First-principles data

| Formula | Space group | System | Functional | Remark | Result |
|---|---|---|---|---|---|
| GeS<sub>2</sub> (amorphous) | - | one CO2 molecule, at one cell's lowest site, centred 3.14 Å from the nearest atom of the undisturbed glass, closest contact O to S 3.13 Å | r²SCAN on r²SCAN+rVV10 geometries | not checked against measurements; a learned potential made the glass | insertion energy (from the gas phase, negative when bound) -0.17 eV |
| Bi atom inserted into amorphous Cu<sub>50</sub>Ta<sub>50</sub> | - | relaxed from the largest voids, mean over sites | PBEsol on r²SCAN geometries | not checked against measurements; a learned potential made the glass | E<sub>sol</sub> (ref. bulk Bi) 1.64 eV |
| amorphous TiSi2O6 | - | one CO molecule, at one cell's lowest site, centred 2.62 Å from the nearest atom of the undisturbed glass, closest contact C to Ti 2.60 Å | rev-vdW-DF2 on r²SCAN+rVV10 geometries | not checked against measurements; a learned potential made the glass; bonds of the glass change; counted from a lower form of the glass | insertion energy (from the gas phase, negative when bound) -0.23 eV |
| W dissolved interstitially in a-SiCN:H with 21% H | - | charge +2, Fermi level at mid-gap, mean over cells' lowest sites | r²SCAN+rVV10 on r²SCAN geometries | not checked against measurements; the glass is a bond-switching model; the guest binds to a flaw of the glass in some cells; the glass settled further in some cells | E<sub>sol</sub> (ref. bulk W) 3.08 eV; solution energy referenced to the isolated W atom -5.27 eV |
| orthorhombic Ni<sub>2</sub>Si | #62 | interstitial Cu atom (Cu<sub>i</sub>) | optB86b-vdW on r²SCAN geometries | not checked against measurements | dissolution energy of Cu, referenced to bulk Cu 3.53 eV |
| cubic HfC | #225 | Si at the C position (SiC) | optB86b-vdW on r²SCAN geometries | not checked against measurements | Si impurity formation energy, referenced to bulk Si and diamond 3.16 eV |
| hexagonal ZrB<sub>2</sub> | #191 | Mn at the Zr position (MnZr), rich limits set by the pure elements or spontaneous vacancies, ignoring other compounds | PBEsol on r²SCAN geometries | not checked against measurements; may not be converged with the cell's size | solution energy of Mn under Zr-rich conditions, relative to bulk Mn 3.70 eV; solution energy of Mn under B-rich conditions, relative to bulk Mn 0.46 eV |
| hexagonal Ta<sub>2</sub>AlC | #194 | interstitial Cd atom (Cd<sub>i</sub>) | RPBE on r²SCAN geometries | not checked against measurements; it pushes an atom of Al off its site | dissolution energy of Cd, referenced to bulk Cd 3.18 eV |
| RuTi | Pm-3m | potassium substitutional on titanium, chemical potentials bounded by the elemental phases or spontaneous vacancy formation, competing compounds not considered | optB86b-vdW on r²SCAN geometries | not checked against measurements; may not be converged with the cell's size | solution energy of K under Ru-rich conditions, relative to bulk K 4.76 eV; solution energy of K under Ti-rich conditions, relative to bulk K 6.29 eV |
| Hf atom inserted into amorphous W<sub>39</sub>Si<sub>23</sub>N<sub>38</sub> | - | relaxed from the largest voids, mean over sites | RPBE on r²SCAN geometries | not checked against measurements; a learned potential made the glass; the glass settled further at some sites; an estimate, as the glass settled further at some sites | E<sub>sol</sub> (ref. bulk Hf) -1.58 eV |
| tetragonal MoSi<sub>2</sub> | #139 | Mn at the Mo position (MnMo) | PBEsol on r²SCAN geometries | not checked against measurements; may not be converged with the cell's size | defect formation energy of dissolved Mn, chemical potentials fixed by bulk Mn and bulk Mo 0.84 eV |
| SnO<sub>2</sub> (amorphous) | - | one Ar atom, at one cell's lowest site, centred 2.71 Å from the nearest atom of the undisturbed glass, closest contact Ar to O 2.81 Å | PBE0-D3(BJ) on r²SCAN+rVV10 geometries | not checked against measurements; a learned potential made the glass | insertion energy (from the gas phase, negative when bound) 0.12 eV |
| trigonal Ni<sub>2</sub>Al<sub>3</sub> | #164 | Cd at the Al position (CdAl), the lowest of the inequivalent sites | PBEsol on r²SCAN geometries | not checked against measurements | defect formation energy of dissolved Cd, chemical potentials fixed by bulk Cd and bulk Al 1.37 eV |
| GeO<sub>2</sub> (amorphous) | - | one N2 molecule, at one cell's lowest site, centred 3.22 Å from the nearest atom of the undisturbed glass, closest contact N to O 3.02 Å | rev-vdW-DF2 on r²SCAN+rVV10 geometries | not checked against measurements; a learned potential made the glass | insertion energy (from the gas phase, negative when bound) -0.29 eV |
| hexagonal NbB<sub>2</sub> | #191 | Si at the B position (SiB) | optB86b-vdW on r²SCAN geometries | not checked against measurements | defect formation energy of dissolved Si, chemical potentials fixed by bulk Si and bulk B 3.13 eV |
| tetragonal IrO<sub>2</sub> | #136 | Ge at the O position (GeO) | RPBE on r²SCAN geometries | not checked against measurements | defect formation energy of dissolved Ge, chemical potentials set by bulk Ge and O<sub>2</sub> 4.69 eV |